First-principles data

With DFT-PBEsol, we obtain for GaAl₂N₂Sb (I-4m2) a density of states within about 0.2 eV of the Fermi level of 0.460 states/eV per atom, a Drude plasma energy (mean over directions) of 5.368 eV, a Drude plasma energy (in the basal plane) of 6.274 eV, a Drude plasma energy (along c) of 2.775 eV, a resistivity times mean free path, ρλ (mean over directions) of 13.49 10⁻¹⁶ Ω m² and a resistivity times mean free path, ρλ (in the basal plane) of 11.34 10⁻¹⁶ Ω m².
With DFT-PBEsol, we obtain for RhNi₂Ag₃ (P4/mmm) (on the lattice of RhNi2Zn3) a density of states within about 0.2 eV of the Fermi level of 1.273 states/eV per atom, a spin polarisation near the Fermi level of -38.28 % and a largest spin moment on one atom of 0.484 μB.
With DFT-r2SCAN, we obtain for TaRuRhGa (F-43m) (on the lattice of ZrRuRhGa) a density of states within about 0.2 eV of the Fermi level of 0.952 states/eV per atom and a mean Fermi velocity of 2.341 10⁵ m/s.
With LAK, we obtain for ZrAgGa₂ (P4/mmm) a density of states within about 0.2 eV of the Fermi level of 0.326 states/eV per atom and a mean Fermi velocity of 6.914 10⁵ m/s.
With rSCAN, we obtain for AgYScAl (F-43m) a density of states within about 0.2 eV of the Fermi level of 0.655 states/eV per atom and a mean Fermi velocity of 3.338 10⁵ m/s.
Calculations on Na₂Rh (Fm-3m) (at 2 GPa) with r²SCAN+SOC yield a density of states within about 0.2 eV of the Fermi level of 1.629 states/eV per atom, a largest spin moment on one atom of 0.606 μB and a largest orbital moment on one atom, in size of 0.255 μB.
With DFT (LDA), we obtain for Cd₄Co (I4/m) a density of states within about 0.2 eV of the Fermi level of 0.493 states/eV per atom.
Calculations on Ti2ZnGe3 (Amm2) (+2% biaxial strain in the (100) plane, other dimensions held) with DFT-PBEsol yield a density of states within about 0.2 eV of the Fermi level of 0.518 states/eV per atom, an energy relative to the unstrained cell of 9.716 meV/atom and a mean in-plane stress, positive in tension of 4.805 GPa.
With WC, we obtain for BaPdHgGa (R3m) a density of states within about 0.2 eV of the Fermi level of 0.537 states/eV per atom and a mean Fermi velocity of 5.541 10⁵ m/s.
With WC, we obtain for Ca₃Mg (Pm-3m) a density of states within about 0.2 eV of the Fermi level of 1.224 states/eV per atom and a mean Fermi velocity of 3.144 10⁵ m/s.
Calculations on Rh₂Cu₃ (R-3m) (+0.5% biaxial strain in the (0001) plane) with DFT-r2SCAN yield a density of states within about 0.2 eV of the Fermi level of 0.855 states/eV per atom, an energy relative to the unstrained cell of 0.845 meV/atom and a mean in-plane stress, positive in tension of 1.917 GPa.
With DFT-r2SCAN, we obtain for Ag2ZnAsS4 (I-42m) a density of states within about 0.2 eV of the Fermi level of 0.328 states/eV per atom.
With AM05, we obtain for BaNbCuAs₂ (I-4m2) a density of states within about 0.2 eV of the Fermi level of 0.732 states/eV per atom.
Calculations on Ta₂Nb₂C₃ (R3m) with optPBE-vdW yield a density of states within about 0.2 eV of the Fermi level of 0.358 states/eV per atom.
With DFT-PBEsol, we obtain for Ti₄TaCo₅ (P4/mmm) a density of states within about 0.2 eV of the Fermi level of 0.997 states/eV per atom, a spin polarisation near the Fermi level of 15.68 % and a largest spin moment on one atom of 0.809 μB.
Calculations on L12 CrPt₃ (Pm-3m) (-0.75% biaxial strain in the (001) plane) with DFT (LDA) yield a density of states within about 0.2 eV of the Fermi level of 1.139 states/eV per atom, a spin polarisation near the Fermi level of 59.30 %, a largest spin moment on one atom of 2.640 μB, an energy relative to the unstrained cell of 1.899 meV/atom and a mean in-plane stress, positive in tension of -2.978 GPa. Experimentally, unstrained CrPt3 (Pm-3m) has an ordered moment of 2.22 μB (for Cr, 300 K, ordered alloy).
With DFT-HSE06, we obtain for Ta2Nb2CN (P3m1) (+2% biaxial strain in the (11-20) plane, other dimensions held) a density of states within about 0.2 eV of the Fermi level of 0.326 states/eV per atom, an energy relative to the unstrained cell of 20.98 meV/atom and a mean in-plane stress, positive in tension of 11.75 GPa.
With HISS, we obtain for Zr₂TaN₃ (Immm) a density of states within about 0.2 eV of the Fermi level of 0.275 states/eV per atom.
With DFT-r2SCAN, we obtain for ScPt₂Zn (P4/mmm) a density of states within about 0.2 eV of the Fermi level of 0.259 states/eV per atom, a mean Fermi velocity of 7.896 10⁵ m/s, a Drude plasma energy (mean over directions) of 5.556 eV, a Drude plasma energy (in the basal plane) of 6.561 eV, a Drude plasma energy (along c) of 2.550 eV and a resistivity times mean free path, ρλ (mean over directions) of 14.14 10⁻¹⁶ Ω m².
Calculations on HfTaNb (P3m1) with TASK yield a density of states within about 0.2 eV of the Fermi level of 1.120 states/eV per atom and a mean Fermi velocity of 3.629 10⁵ m/s.
Calculations on Rh₂CuAl₄ (P4/mmm) with OFR2 (remark: doubtful) yield a density of states within about 0.2 eV of the Fermi level of 0.396 states/eV per atom.
Calculations on NbCo₂Cu (Fm-3m) (-1.5% biaxial strain in the (001) plane) with DFT-PBEsol yield a density of states within about 0.2 eV of the Fermi level of 0.373 states/eV per atom, a mean Fermi velocity of 3.583 10⁵ m/s, an energy relative to the unstrained cell of 0.120 meV/atom and a mean in-plane stress, positive in tension of -0.063 GPa.
Calculations on Sc₃Ir₂Cu (Cmmm) with r²SCAN-L yield a density of states within about 0.2 eV of the Fermi level of 0.526 states/eV per atom.
With DFT-r2SCAN, we obtain for Sn₃Ge₂C (I-4m2) a density of states within about 0.2 eV of the Fermi level of 0.101 states/eV per atom.
With mBEEF, we obtain for Hf3ZrN4 (P4/mmm) a density of states within about 0.2 eV of the Fermi level of 0.287 states/eV per atom.
With WC, we obtain for MgHf₂Ti (P4/mmm) a density of states within about 0.2 eV of the Fermi level of 0.918 states/eV per atom and a mean Fermi velocity of 2.783 10⁵ m/s.
Calculations on V3Mo5 (P4/mmm) (at 12 GPa) with DFT-r2SCAN (remark: doubtful: the average over energy may be far from the value at the Fermi level itself, and can even change the other way) yield a density of states within about 0.2 eV of the Fermi level of 0.519 states/eV per atom.
With AM05, we obtain for BaLaZn₄ (P6/mmm) a density of states within about 0.2 eV of the Fermi level of 0.804 states/eV per atom.
Calculations on AgAuIn₂ (Amm2) (on the lattice of AgZnIn2) with r²SCAN+SOC yield a density of states within about 0.2 eV of the Fermi level of 0.330 states/eV per atom.
With DFT-HSE06, we obtain for Ni3Sn (P63/mmc) (+2.4% uniaxial strain along [1-100], other dimensions held) a density of states within about 0.2 eV of the Fermi level of 0.334 states/eV per atom, an energy relative to the unstrained cell of 6.307 meV/atom and a uniaxial stress, positive in tension of 6.503 GPa.
With DFT-HSE06, we obtain for PdAu₂In (P4/mmm) a density of states within about 0.2 eV of the Fermi level of 0.380 states/eV per atom, a mean Fermi velocity of 8.082 10⁵ m/s, a shear modulus (Hill average) of 25.17 GPa, a Young's modulus (Hill average) of 71.15 GPa, an elastic constant C11 of 158.1 GPa and an elastic constant C12 of 135.7 GPa.
With revTPSS, we obtain for RuCuAl2 (R3m) (on the lattice of AgCuAl2) a density of states within about 0.2 eV of the Fermi level of 0.551 states/eV per atom.